{"compound": "diamond cubic Si", "space_group": "Fd-3m", "system": "Al on Si's site next to Au on Si's site, charge 0, spin 1, about C3v symmetry, nucleus: Si with 4 Si at 2.35 to 2.36 Å, 7.73 Å from the atom with the most spin, mean of 6 alike", "method": "DD-PBE0 on HSE06 geometries", "remark": "the ground state is unsure; the isotropic part lacks core polarization", "isotropic part of the ²⁹Si hyperfine tensor [MHz]": -2.54, "²⁹Si dipolar hyperfine coupling T (A∥ = a_iso + 2T) [MHz]": -0.98}
{"compound": "4H-silicon carbide", "system": "P_C-Sc_Si complex, 4H polytype, charge +1, spin 1/2, on the quasi-cubic site of C and the quasi-cubic site of Si, about Cs symmetry, nucleus: Si with 4 C at 1.84 to 1.94 Å, 1.91 Å from the atom with the most spin", "method": "DD-PBE0 on HSE06 geometries", "remark": "the isotropic part lacks core polarization", "isotropic part of the ²⁹Si hyperfine tensor [MHz]": 18.3, "²⁹Si dipolar hyperfine coupling T (A∥ = a_iso + 2T) [MHz]": 0.55}
{"compound": "beta-silicon nitride", "space_group": "P6₃/m", "system": "point defect Cd_Si, charge 0, spin 1, about Cs symmetry, nucleus: Si with 4 N at 1.71 to 1.73 Å, 1.73 Å from the atom with the most spin, mean of 3 alike", "method": "r2SCAN on HSE06 geometries", "remark": "the isotropic part lacks core polarization", "isotropic part of the ²⁹Si hyperfine tensor [MHz]": 12.3, "²⁹Si dipolar hyperfine coupling T (A∥ = a_iso + 2T) [MHz]": 0.18}